* Ag1 S1 Se1 Y1 in P3m1, no. 156, +1% biaxial strain in the (0001) plane, other dimensions held: HSE06 hybrid DFT calculated band gap 2.63 eV
* Ga2 Ir3 Zn1 in P4/mmm, no. 123: PET-OMat-S (machine-learned potential) G<sub>VRH</sub> 88.23 GPa, isotropic Young's modulus in the Voigt–Reuss–Hill (VRH) scheme 232.1 GPa, elastic stiffness constant C<sub>11</sub> 335.7 GPa, elastic stiffness constant C<sub>12</sub> 149.2 GPa, elastic stiffness constant C<sub>13</sub> 147.4 GPa, elastic stiffness constant C<sub>33</sub> 324.1 GPa
* As1 Li1 Mg1 Pt1 in F-43m, no. 216: rev-vdW-DF2 mean atomic volume 15.5 Å^3/atom
* Al1 B2 O6 Sr1 in R-3, no. 148: MACE-MPA-0 (machine-learned potential) elastic stiffness constant C<sub>44</sub> 26.27 GPa, Hill-averaged Poisson ratio 0.331, polycrystalline longitudinal sound velocity 6.592 km/s, transverse sound velocity v<sub>t</sub> of the polycrystalline aggregate 3.315 km/s, elastic Debye temperature θ<sub>D</sub> 490.8 K
* CoRh2Pt in I-4m2: rMS-RPBEl D(E) averaged from about 0.2 eV below to about 0.2 eV above E<sub>F</sub> 1.196 states/eV per atom, mean Fermi speed 2.814 10⁵ m/s, spin polarization near E<sub>F</sub> -26.03 %, highest spin magnetic moment among all atomic sites 2.088 μB
* As2 Ca4 Cs3 Rb1 Sb2 in I4mm, no. 107: HSE06 hybrid DFT calculated band gap 2.10 eV
* Ge9 Si1 in I-4m2, no. 119: r2SCAN+rVV10 calculated band gap 0.54 eV
* Ag4SnSb in P4/mmm: HSE06 hybrid DFT D(E) averaged from about 0.2 eV below to about 0.2 eV above E<sub>F</sub> 0.295 states/eV per atom
* Pb3SnS4 in R-3m, at 4 GPa: r2SCAN meta-GGA a 4.111 Å, unit-cell parameter c 40.31 Å, crystal density 7.335 g cm⁻³, mean nearest-neighbour (NN) spacing 2.898 Å, minimum first-shell coordination distance d<sub>min</sub> of Pb 2.921 Å, largest Pb–ligand distance in the first coordination shell 2.929 Å
* As1 Br1 Se1 in R3m, no. 160: rev-vdW-DF2 m<sub>e</sub>* 0.34 mₑ
* RhAg4 in I4/m, +2.4% uniaxial strain along [001]: LDA+SOC D(E) averaged from about 0.2 eV below to about 0.2 eV above E<sub>F</sub> 0.515 states/eV per atom
* Br6 Cs2 Se1 in Fm-3m, no. 225: mBEEF mean atomic volume 38.0 Å^3/atom
* K1 O2 Rh1 in R3m, no. 160: DFT (PBEsol) elastic stiffness constant C<sub>13</sub> 61.02 GPa, elastic stiffness constant C<sub>33</sub> 207.5 GPa, elastic stiffness constant C<sub>44</sub> 35.20 GPa, Hill-averaged Poisson ratio 0.296, polycrystalline longitudinal sound velocity 5.908 km/s, transverse sound velocity v<sub>t</sub> of the polycrystalline aggregate 3.179 km/s
* Li1 S1 Sc1 Se1 in Cc, no. 9: r2SCANh mean atomic volume 24.6 Å^3/atom
* Ga3 Ni1 Sc2 in P3m1, no. 156: vdW-DF2 D(E) averaged from about 0.2 eV below to about 0.2 eV above E<sub>F</sub> 0.651 states/eV per atom
* ZrPd3Si2 in P6/mmm: PET-OMat-S (machine-learned potential) softest optical mode frequency at q = 0 (negative if unstable) -44.93 cm-1
* YCuP in P-6m2: HSE06 hybrid DFT softest optical mode frequency at q = 0 (negative if unstable) 144.1 cm-1
* B11 TiAg in P4/nmm, no. 129: HSE06 hybrid DFT (remark: without LO-TO splitting) highest-frequency Γ mode without LO–TO splitting 318 cm-1
* Pd7 V1 in I4/mmm, no. 139: HISS mean atomic volume 14.5 Å^3/atom
* rhombohedral BaTiO<sub>3</sub> in R3m, no. 160, -1.6% uniaxial strain along [1-100]: ωB97X calculated E<sub>g</sub>^dir 8.966 eV [experiment: unstrained BaTiO3 (tetragonal, P4mm): smallest direct gap 3.13 eV (single crystal, 298 K, from k^2 extrapolation, optical absorption edge)]
* C1 Nb2 Si2 Sr1 in P4/mmm, no. 123: MACE-MPA-0 (machine-learned potential) softest optical mode frequency at q = 0 (negative if unstable) 82.92 cm-1
* Zn2Sn2As3Sb in C2: HSE06 hybrid DFT E<sub>f</sub> -0.22 eV/atom
* As2 La1 Ni1 Pd1 in I-4m2, no. 119, +0.5% biaxial strain in the (110) plane: HSE06 hybrid DFT (remark: without LO-TO splitting) highest-frequency Γ mode without LO–TO splitting 229 cm-1
* Ga1 La2 Si2 in P4/mbm, no. 127: DFT (PBEsol) (remark: doubtful: the k-mesh, or the interpolation on it, may be too coarse) D(E) averaged from about 0.2 eV below to about 0.2 eV above E<sub>F</sub> 0.494 states/eV per atom